Computed values

Fe2CoNi [P4/mmm] / DFT-PBEsol (remark: doubtful: the cell's symmetry or starting geometry may have kept it from a lower structure) / mean distance to the nearest neighbour: 2.427 Å / shortest distance between two atoms: 2.425 Å
SnGeSiN4 [P21/m], (010)-oriented surface, 4.7-Å-thick slab / DFT (LDA) / mean distance to the nearest neighbour: 1.766 Å / distance between the film's outermost nuclei: 3.782 Å / shortest distance between two atoms: 1.618 Å
GeAsSe [Pnna], sheet, 2-layer / PBE+D3(BJ) / mean distance to the nearest neighbour: 2.410 Å / height between the outermost atoms: 9.214 Å / mean spacing of the layers: 5.819 Å
W2Re [Fmmm], (001)-oriented surface, 6.6-Å-thick slab / DFT-PBEsol / mean distance to the nearest neighbour: 2.641 Å / distance between the film's outermost nuclei: 4.258 Å / shortest distance between two atoms: 2.641 Å
SrCuSb [P63/mmc], (11-20) surface, 4.5 Å film / DFT-PBEsol / mean distance to the nearest neighbour: 2.665 Å / distance between the film's outermost nuclei: 2.535 Å / shortest distance between two atoms: 2.493 Å
Sc2Bi2As3I3 [C2/m], sheet, 1-layer slab / PBE+D3(BJ) / mean distance to the nearest neighbour: 2.792 Å / height between the outermost atoms: 7.241 Å / lattice constant a: 3.995 Å / lattice constant b: 7.551 Å
ordered WSe0.5Te1.5 [C2/m], sheet, 1-layer slab / rev-vdW-DF2 / mean distance to the nearest neighbour: 2.641 Å / height between the outermost atoms: 3.720 Å / lattice constant a: 3.474 Å / lattice constant b: 6.009 Å
MoSeTe [R3m], sheet, 2 layers / PBE+D3(BJ) / mean distance to the nearest neighbour: 2.596 Å / height between the outermost atoms: 10.12 Å / mean spacing of the layers: 6.628 Å
TiSnSe4 [C2/m], sheet, 3-layer / PBE+D3(BJ) / mean distance to the nearest neighbour: 2.593 Å / height between the outermost atoms: 15.14 Å / mean spacing of the layers: 5.970 Å
AuCu2Al [Pmmm], (110)-oriented surface, 6.6-Å-thick slab / DFT-PBEsol / mean distance to the nearest neighbour: 2.571 Å / distance between the film's outermost nuclei: 4.580 Å / shortest distance between two atoms: 2.508 Å
ordered AlP0.5As0.5 [P3m1], (11-20)-oriented surface, 11.8-Å-thick slab / DFT-PBEsol / mean distance to the nearest neighbour: 2.369 Å / distance between the film's outermost nuclei: 10.48 Å / shortest distance between two atoms: 2.305 Å
ordered Si1.5Ge0.5C [I-4m2], (100)-oriented surface, 9.8-Å-thick slab / DFT-PBE / mean distance to the nearest neighbour: 1.966 Å / distance between the film's outermost nuclei: 9.601 Å / shortest distance between two atoms: 1.817 Å
WMoS2Se2 [Cm], sheet, 1-layer slab / PBE+D3(BJ) / mean distance to the nearest neighbour: 2.445 Å / height between the outermost atoms: 3.542 Å / lattice constant a: 3.217 Å / lattice constant b: 11.13 Å
NbSTe [R3m], sheet, 3 layers / PBE+D3(BJ) / mean distance to the nearest neighbour: 2.574 Å / height between the outermost atoms: 15.95 Å / mean spacing of the layers: 6.282 Å
Zr2CN [P4/mmm], (110)-oriented surface, 11.6-Å-thick slab / DFT-PBE / mean distance to the nearest neighbour: 2.242 Å / distance between the film's outermost nuclei: 9.380 Å / shortest distance between two atoms: 2.148 Å
Ti4CN [I-4m2], (100) surface, 4.2 Å film / DFT-PBEsol / mean distance to the nearest neighbour: 2.058 Å / distance between the film's outermost nuclei: 2.398 Å / shortest distance between two atoms: 2.032 Å
Si4H, sheet, Br substituted for the outermost H atoms / DFT-PBE / mean distance to the nearest neighbour: 2.316 Å / height between the outermost atoms: 14.71 Å / distance from a replaced site to the nearest atom of the rest of the film: 2.244 Å
hcp Re [P63/mmc], (11-20) surface, 12.4 Å film / DFT-PBEsol / mean distance to the nearest neighbour: 2.609 Å / distance between the film's outermost nuclei: 10.70 Å / shortest distance between two atoms: 2.529 Å
rutile VO2, (100)-oriented surface, 6.9-Å-thick slab / DFT-PBEsol (remark: doubtful) / mean distance to the nearest neighbour: 1.806 Å / distance between the film's outermost nuclei: 6.512 Å / shortest distance between two atoms: 1.759 Å
Co2NiSi6 [Immm], (100)-oriented surface, 5.7-Å-thick slab / DFT-PBE / mean distance to the nearest neighbour: 2.307 Å / distance between the film's outermost nuclei: 3.815 Å / shortest distance between two atoms: 2.295 Å
Bi2Sb2Se3Te3 [Cm], sheet, 2-layer / PBE+D3(BJ) / mean distance to the nearest neighbour: 2.912 Å / height between the outermost atoms: 17.24 Å / mean spacing of the layers: 9.815 Å
HfZrTiN3 [Imm2], (010)-oriented surface, 6.7-Å-thick slab / DFT-PBE / mean distance to the nearest neighbour: 2.162 Å / distance between the film's outermost nuclei: 4.654 Å / shortest distance between two atoms: 2.040 Å
RuCoAl2 [P4/mmm], (110)-oriented surface, 6.2-Å-thick slab / DFT-PBEsol / mean distance to the nearest neighbour: 2.472 Å / distance between the film's outermost nuclei: 4.155 Å / shortest distance between two atoms: 2.400 Å
Sb2S3 [C2/m], sheet, 1-layer slab / PBE+D3(BJ) / mean distance to the nearest neighbour: 2.503 Å / height between the outermost atoms: 6.652 Å / lattice constant a: 3.785 Å / lattice constant b: 13.95 Å